Relaxed structures from a DFT study of N on O's site near the interface of Al2O3 on Al0.25Ga0.75N(0001)

They can include metastable forms and reference structures, such as a clean host or a free molecule. Learned potentials proposed many of the starting structures, and made any amorphous part.

A periodic cell (Al142Ga112H8N151O157, charge -1), relaxed in HSE06:
570
Lattice="11.037 11.47 0 -11.92 11.47 0 -0.3357 -0.4538 23.5157" pbc="T T T"
N -0.526 4.782 0.035
N -8.417 12.354 0.013
N 3.047 12.354 0.022
N 2.534 4.001 0.085
N -3.642 5.491 0.073
N 0.801 10.09 0.068
N -6.335 14.648 0.07
N 5.129 14.646 0.055
N 2.086 15.467 0.127
N -0.968 16.261 0.13
N -4.071 16.963 0.087
N 0.359 21.555 0.068
N 0.36 1.675 0.192
N 4.719 6.294 0.234
N -4.559 8.589 0.193
N 6.923 8.59 0.2
N -0.085 13.15 0.213
N -3.19 13.866 0.171
N 8.276 13.863 0.151
N 4.266 17.756 0.217
N 1.738 7.083 0.282
N -1.438 7.839 0.329
N -7.533 9.32 0.268
N 3.946 9.33 0.263
N -2.365 10.918 0.336
N 9.113 10.916 0.335
N -5.382 11.629 0.33
N 6.091 11.63 0.328
N 1.292 18.548 0.293
N -1.879 19.31 0.339
Ga -0.998 3.015 0.713
Al -6.744 12.93 0.731
Al 4.73 12.926 0.732
Ga 1.741 13.646 0.729
Ga -9.73 13.656 0.694
Ga -4.574 15.186 0.696
Ga 6.906 15.184 0.684
Ga 1.209 5.243 0.756
Ga -1.889 5.978 0.769
Ga -4.939 6.759 0.784
Ga 0.355 8.346 0.848
Ga -8.91 10.63 0.753
Ga 2.563 10.621 0.761
Ga -0.523 11.334 0.811
Ga -1.442 14.473 0.764
Ga -7.607 15.928 0.758
Ga 3.877 15.931 0.774
Ga 0.781 16.723 0.814
Ga -2.348 17.467 0.82
Ga -5.377 18.23 0.794
Ga -0.963 22.812 0.803
Al 3.484 7.572 0.854
Ga -2.811 9.084 0.897
Ga 8.667 9.091 0.906
Al -5.815 9.833 0.865
Al 5.664 9.832 0.867
Al -3.637 12.185 0.888
Al 7.841 12.188 0.882
Al 3.044 19.04 0.858
Ga -0.086 19.822 0.859
N -0.966 2.97 2.686
N 4.309 4.49 2.729
N 1.232 5.299 2.733
N -1.867 6.006 2.743
N -4.96 6.797 2.741
N 3.394 7.561 2.742
N -8.931 10.669 2.721
N 2.546 10.668 2.726
N 10.945 11.371 2.749
N -6.751 12.861 2.682
N 4.725 12.862 2.679
N -9.769 13.64 2.687
N 1.708 13.638 2.707
N -1.406 14.439 2.718
N -4.523 15.195 2.702
N 6.951 15.193 2.689
N 3.869 15.959 2.736
N 2.953 19.028 2.745
N 6.522 6.798 2.751
N 0.389 8.306 2.793
N -2.758 9.086 2.817
N 8.722 9.089 2.824
N -5.822 9.889 2.754
N 5.656 9.889 2.755
N -0.534 11.369 2.756
N -3.681 12.15 2.768
N 7.796 12.151 2.763
N 0.795 16.771 2.768
N -2.309 17.483 2.776
N -0.051 19.777 2.802
Ga 0.363 1.703 3.338
Ga 2.54 3.976 3.329
Ga -3.644 5.5 3.346
Ga 4.747 6.28 3.35
Ga -7.616 9.368 3.347
Ga 3.863 9.365 3.348
Al -5.422 11.652 3.34
Al 6.058 11.652 3.339
Al -8.483 12.404 3.329
Al 2.997 12.399 3.339
Ga 8.296 13.947 3.342
Ga -6.288 14.664 3.316
Ga 5.195 14.662 3.319
Ga 2.104 15.444 3.349
Ga -0.53 4.743 3.362
Al 1.675 7.036 3.363
Ga -1.414 7.797 3.37
Ga -4.529 8.576 3.404
Ga 6.95 8.578 3.41
Ga 0.805 10.111 3.397
Ga -2.319 10.885 3.392
Ga 9.162 10.891 3.391
Ga -0.079 13.164 3.358
Ga -3.189 13.943 3.358
Ga -0.973 16.215 3.387
Ga -4.091 16.97 3.364
Ga 4.309 17.752 3.355
Al 1.237 18.514 3.38
Ga -1.854 19.276 3.387
Ga 0.365 21.589 3.396
N -5.401 11.648 5.244
N 6.078 11.649 5.242
N 0.31 1.723 5.304
N -2.696 2.476 5.308
N 2.539 3.976 5.29
N -0.554 4.705 5.331
N -3.668 5.544 5.306
N -6.686 6.314 5.314
N 4.791 6.313 5.312
N 1.661 7.031 5.268
N -1.446 7.834 5.328
N -7.643 9.388 5.301
N 3.837 9.386 5.302
N -10.656 10.128 5.345
N 0.823 10.124 5.345
N -2.308 10.837 5.348
N 9.171 10.84 5.347
N -8.52 12.368 5.253
N 2.96 12.367 5.258
N -0.131 13.19 5.318
N -3.139 13.944 5.32
N -6.279 14.684 5.281
N 5.201 14.684 5.281
N 2.1 15.446 5.303
N -0.994 16.176 5.348
N -4.11 17.013 5.32
N 1.221 18.505 5.28
N -1.886 19.308 5.34
N -4.493 8.561 5.358
N 6.987 8.562 5.362
Ga 2.092 2.194 5.939
Al -0.976 2.958 5.939
Ga -4.063 3.733 5.91
Ga 4.314 4.505 5.885
Ga 1.219 5.25 5.943
Ga -1.875 6.023 5.914
Al -4.948 6.804 5.906
Al 6.527 6.805 5.909
Ga -8.051 7.583 5.915
Ga 3.424 7.579 5.91
Ga 0.344 8.323 5.93
Al -2.745 9.082 5.927
Al 8.734 9.087 5.931
Ga -5.849 9.868 5.912
Ga 5.629 9.869 5.912
Al -8.931 10.634 5.923
Al 2.548 10.63 5.923
Ga -3.637 12.148 5.924
Ga 7.844 12.152 5.921
Ga -6.749 12.899 5.897
Ga 4.732 12.899 5.899
Ga 1.653 13.661 5.946
Al -1.418 14.426 5.948
Ga -4.509 15.202 5.917
Ga 3.877 15.976 5.89
Ga -2.317 17.496 5.924
Ga -0.096 19.8 5.938
Ga -0.091 -0.077 5.958
Ga -0.533 11.386 5.961
Ga 0.78 16.724 5.952
N 4.265 4.496 7.831
N -4.946 6.808 7.796
N 6.532 6.808 7.798
N -2.727 9.098 7.826
N 8.753 9.102 7.828
N -8.914 10.611 7.826
N 2.565 10.609 7.825
N 3.827 15.968 7.833
N -0.058 -0.046 7.92
N 2.055 2.23 7.921
N -0.98 2.907 7.854
N -4.041 3.702 7.867
N 1.248 5.226 7.923
N -1.861 6.012 7.859
N -8.047 7.625 7.869
N 3.429 7.623 7.866
N 0.347 8.315 7.882
N -5.895 9.878 7.861
N 5.584 9.879 7.861
N -0.5 11.419 7.92
N -3.638 12.176 7.885
N 7.842 12.178 7.883
N -6.764 12.916 7.852
N 4.716 12.918 7.852
N 1.615 13.7 7.925
N -1.423 14.376 7.86
N -4.485 15.171 7.871
N 0.809 16.699 7.929
N -2.302 17.484 7.866
N -0.094 19.789 7.888
Ga -6.721 6.302 8.413
Ga 4.755 6.298 8.41
Ga -4.519 8.621 8.437
Ga 6.961 8.62 8.434
Ga -6.297 14.706 8.437
Ga 5.185 14.708 8.436
Al 0.329 1.693 8.544
Al -2.73 2.452 8.457
Al 2.568 3.971 8.48
Ga -0.573 4.719 8.504
Ga -3.638 5.525 8.465
Ga 1.677 7.052 8.505
Ga -1.422 7.793 8.502
Al -7.624 9.382 8.468
Al 3.855 9.379 8.464
Ga -10.672 10.099 8.538
Ga 0.808 10.093 8.533
Ga -2.285 10.886 8.498
Ga 9.194 10.89 8.5
Ga -5.423 11.664 8.501
Ga 6.058 11.665 8.498
Ga -8.528 12.396 8.511
Ga 2.952 12.393 8.508
Al -0.113 13.16 8.542
Al -3.173 13.92 8.458
Al 2.13 15.443 8.479
Ga -1.013 16.19 8.505
Ga -4.08 16.994 8.465
Ga 1.237 18.527 8.507
Ga -1.863 19.266 8.505
N -2.702 2.475 10.342
N -6.711 6.284 10.333
N 4.769 6.28 10.331
N -3.145 13.943 10.341
N 2.648 3.983 10.394
N -3.67 5.541 10.415
N -1.418 7.762 10.45
N -4.543 8.705 10.372
N 6.94 8.701 10.368
N -7.628 9.419 10.365
N 3.853 9.416 10.362
N -2.264 10.885 10.445
N 9.215 10.888 10.448
N -6.32 14.742 10.374
N 5.161 14.746 10.372
N 2.209 15.455 10.391
N -4.108 17.008 10.414
N 0.302 1.688 10.499
N -0.607 4.702 10.476
N 1.692 7.028 10.481
N -10.632 10.049 10.505
N 0.851 10.044 10.5
N -5.462 11.68 10.463
N 6.017 11.681 10.461
N -8.557 12.367 10.483
N 2.923 12.365 10.478
N -0.14 13.154 10.493
N -1.044 16.171 10.476
N 1.251 18.504 10.481
N -1.859 19.233 10.453
Ga -4.075 3.72 10.915
Ga 1.229 5.2 10.899
Ga -4.518 15.188 10.914
Ga 0.792 16.676 10.892
Al 4.381 4.564 10.986
Ga -4.977 6.872 10.96
Ga 6.505 6.869 10.953
Ga -7.984 7.603 10.97
Ga 3.496 7.598 10.968
Ga -2.732 9.109 10.999
Ga 8.748 9.112 11.001
Al -5.89 9.914 10.993
Al 5.595 9.91 10.978
Ga -6.8 12.987 11.03
Ga 4.678 12.99 11.024
Al -1.465 14.406 11.042
Al 3.941 16.037 10.985
Ga 2.081 2.235 11.08
Al -1.023 2.937 11.05
Ga 0.339 8.255 11.145
Al -8.929 10.605 11.115
Al 2.553 10.604 11.107
Ga -3.64 12.16 11.054
Ga 7.839 12.163 11.055
Ga 1.64 13.705 11.065
Ga -0.103 19.73 11.148
Ga -1.944 6.014 11.173
Ga -11.981 11.292 11.191
Ga -0.5 11.288 11.18
Ga -2.382 17.483 11.17
H -3.601 12.185 12.593
H 7.87 12.186 12.595
O 1.138 4.989 12.728
O 6.614 7.349 12.716
O -4.877 7.362 12.722
O -6.16 9.919 12.732
O 5.343 9.902 12.718
O -4.588 14.842 12.746
O 6.888 14.838 12.746
O 4.294 16.243 12.75
O 0.715 16.473 12.722
O -7.602 7.487 12.771
O 3.888 7.481 12.767
O -2.403 8.961 12.819
O -7.186 13.494 12.848
O 4.284 13.509 12.836
O -7.187 16.233 12.75
O -2.842 20.436 12.823
O -1.082 2.979 12.876
O -8.897 10.787 12.907
O 2.599 10.791 12.904
O -1.521 14.457 12.866
O 1.871 2.433 13.007
O -2.479 6.117 13.006
O 0.233 7.873 13.048
O -0.234 10.731 12.984
O 1.426 13.909 12.984
O -2.907 17.587 13.005
O -0.202 19.355 13.049
O -0.685 22.216 13.002
Al -3.318 7.653 13.559
Al -6.232 14.854 13.631
Al 5.242 14.861 13.624
Al -3.751 19.121 13.555
Al 0.496 3.569 13.697
Al -6.158 8.306 13.697
Al 5.336 8.288 13.688
Al 0.061 15.047 13.668
Al -2.732 2.852 13.757
Al 3.993 6.042 13.797
Al 0.822 6.369 13.796
Al -7.33 10.748 13.848
Al 4.175 10.724 13.819
Al -3.171 14.326 13.752
Al 3.55 17.52 13.799
Al 0.394 17.853 13.79
Al -0.896 9.198 13.944
Al -8.595 13.632 13.995
Al 2.874 13.64 13.979
Al -1.34 20.676 13.958
Al -10.346 11.166 14.21
Al 1.139 11.161 14.192
O -0.381 5.35 14.603
O 2.408 6.177 14.638
O 8.245 12.75 14.625
O -3.221 12.751 14.615
O -0.806 16.827 14.595
O 6.978 8.559 14.745
O 1.968 17.655 14.654
Al -2.158 5.71 14.802
O -4.509 8.57 14.752
O -6.363 11.873 14.822
O 5.089 11.88 14.795
O -7.762 14.998 14.849
O 3.699 15.007 14.84
Al -2.586 17.18 14.797
O -6.373 6.791 14.909
O 5.115 6.781 14.903
O -7.238 9.311 14.872
O 4.259 9.305 14.857
O -1.89 7.603 14.991
O -8.801 12.14 14.985
O 2.642 12.173 14.992
O -2.313 19.078 14.988
O 0.446 0.801 15.113
O -2.47 3.962 15.054
O 0.751 9.653 15.117
O -1.993 10.198 15.105
O 9.478 10.206 15.124
O -0.004 12.273 15.065
O -5.211 14.381 15.075
O 6.243 14.384 15.077
O -2.886 15.428 15.052
O 0.298 21.123 15.135
Al -1.752 11.919 15.263
Al 9.726 11.931 15.287
O 0.824 3.36 15.432
Al -4.86 12.553 15.436
Al 6.594 12.553 15.426
O 0.398 14.825 15.399
O -3.966 5.858 15.525
O -4.391 17.322 15.518
Al -3.457 9.539 15.836
Al 8.01 9.54 15.838
Al -4.967 7.248 16.007
Al 6.518 7.237 16.001
Al -3.993 4.146 16.181
Al -4.415 15.61 16.181
Al 4.057 12.228 16.341
Al -0.564 16.213 16.331
Al -0.138 4.752 16.356
Al 2.35 6.357 16.412
O -4.182 11.012 16.404
O 7.24 10.996 16.385
Al -7.379 12.226 16.371
Al 1.905 17.835 16.427
Al 4.033 9.031 16.546
Al 0.535 1.948 16.626
Al -7.453 9.034 16.564
Al 0.107 13.403 16.557
Al -7.573 15.333 16.599
Al 3.892 15.337 16.583
O -8.977 8.116 16.743
O 2.518 8.109 16.713
O -1.2 1.305 16.801
O -1.751 5.698 16.84
O 0.724 6.176 16.838
Al 0.99 9.11 16.769
O -1.611 12.762 16.779
O -2.176 17.166 16.821
Al 0.536 20.607 16.796
Al -1.831 7.477 16.925
O 0.289 17.619 16.865
Al -2.269 18.948 16.913
O -3.494 8.177 16.979
O -5.737 12.803 17.035
O 5.691 12.798 17.017
O -3.932 19.633 16.969
O -8.077 13.728 17.135
O 3.363 13.741 17.129
O -6.173 7.943 17.223
O 5.316 7.954 17.213
O -5.982 15.896 17.217
O 5.467 15.894 17.22
O 3.276 5.138 17.268
O -0.674 8.796 17.29
O -7.512 10.661 17.303
O 3.942 10.663 17.283
O 2.813 16.591 17.287
O -1.123 20.259 17.321
O -0.281 3.456 17.585
O -0.645 14.885 17.555
O -3.038 3.711 17.672
O -3.425 15.176 17.668
Al -4.738 11.747 17.931
Al 6.688 11.733 17.909
Al -1.913 2.403 17.98
O 1.065 12.8 17.999
Al -2.308 13.855 17.96
N 1.425 1.525 18.266
O -9.931 9.829 18.383
O 1.57 9.811 18.357
Al -2.405 5.224 18.584
O 7.994 12.552 18.632
Al -2.84 16.717 18.564
O -3.424 12.573 18.657
Al -8.727 13.672 18.798
Al 2.814 13.706 18.809
O -1.739 7.165 18.864
Al -6.417 7.582 18.947
Al 5.068 7.59 18.934
O -2.195 18.587 18.871
Al -1.201 9.194 18.978
Al -6.023 16.013 19.039
Al 5.436 16.016 19.041
Al -1.666 20.664 19.008
O -5.556 10.69 19.082
O 5.873 10.693 19.081
Al 1.072 11.386 19.101
Al 0.471 2.986 19.234
O -2.792 10.019 19.227
O 8.646 10 19.197
Al -7.371 10.565 19.229
Al 4.061 10.566 19.206
O -0.636 10.921 19.181
Al -10.447 11.404 19.166
O 1.658 15.065 19.219
Al 2.478 16.694 19.248
O 2.206 3.683 19.287
Al 2.937 5.281 19.264
O 4.663 5.928 19.291
O 1.678 6.593 19.337
O -7.741 8.73 19.259
O 3.736 8.73 19.257
Al -0.169 14.837 19.34
O 4.197 17.388 19.301
O -1.116 22.362 19.276
O 1.24 18.036 19.357
O -1.05 2.069 19.52
Al 1.935 8.379 19.531
O -8.425 11.984 19.526
O 2.947 11.998 19.468
O -1.363 13.534 19.486
O -7.072 14.656 19.535
O 4.334 14.665 19.527
O -1.277 16.316 19.497
Al 1.499 19.847 19.529
O -0.913 4.853 19.579
O -3.978 5.131 19.578
Al -2.072 11.857 19.574
Al 9.35 11.851 19.563
O -4.388 16.587 19.581
Al -0.191 6.56 19.7
Al -4.363 9.592 19.733
Al 7.081 9.609 19.739
Al -0.625 18.043 19.703
O -4.993 8.008 19.816
O 6.483 8.012 19.816
O 0.124 8.448 19.966
O -0.326 19.888 19.971
O -10.307 11.108 21.046
O 1.136 11.124 21.021
O 0.561 3.401 21.16
O 3.035 5.103 21.21
O -7.457 10.495 21.222
O 3.97 10.528 21.19
O 6.237 13.44 21.234
O 0.099 14.999 21.225
O 2.594 16.508 21.181
O -2.625 11.992 21.303
O 8.795 11.972 21.293
O -5.198 13.462 21.254
O -9.429 8.572 21.352
O 2.049 8.591 21.351
O -8.482 13.681 21.44
O 2.953 13.67 21.433
Al -6.69 14.326 21.372
Al 4.769 14.32 21.416
O 5.336 16.137 21.435
O -2.59 3.746 21.47
Al -0.883 4.417 21.516
Al -3.9 5.035 21.517
O -0.621 6.303 21.472
O -4.242 9.662 21.503
O 7.214 9.667 21.508
Al -8.691 11.844 21.518
O -2.987 15.234 21.49
O -6.129 16.159 21.452
Al -4.338 16.509 21.523
O -1.114 17.748 21.467
O -3.457 6.833 21.611
O -6.657 7.541 21.609
O 4.82 7.561 21.616
O -1.46 9.189 21.636
Al 0.467 9.51 21.625
Al 2.733 11.841 21.551
O -3.91 18.306 21.617
O -1.915 20.651 21.628
Al 0.036 20.984 21.633
Al 2.247 3.562 21.682
Al -1.333 15.931 21.729
Al -4.854 7.98 21.761
Al 6.616 7.983 21.764
Al -3.585 13.503 21.791
Al 7.863 13.496 21.763
Al 1.791 15.024 21.757
Al 4.471 5.817 21.888
Al -7.809 8.905 21.917
Al 3.666 8.922 21.91
Al 4.019 17.272 21.865
Al -1.838 7.441 22.015
Al -2.733 10.385 22.03
Al 8.731 10.38 22.032
Al -2.3 18.92 22.027
H 0.025 1.206 22.688
H -0.429 12.675 22.709
H 1.371 6.659 22.779
H -5.696 11.154 22.822
H 5.784 11.16 22.819
H 0.93 18.12 22.79
